First-principles data

We ran vdW-DF2 on Cr$_{2}$GeO$_{6}$Zn (R3, rhombohedral) and found that its theoretical largest eigenvalue gap in the neighborhood of the Fermi level is 1.675 eV and its theoretical energy gap between occupied and unoccupied states is 1.675 eV.
When substitutional Si on the Ge site (SiGe) in GeHfO$_{4}$ (P$\bar{4}$2$_{1}$m, tetragonal) (1 in 4) is calculated with HSE06, the theoretical largest eigenvalue gap in the neighborhood of the Fermi level is 4.582 eV and the theoretical energy gap between occupied and unoccupied states is 4.582 eV.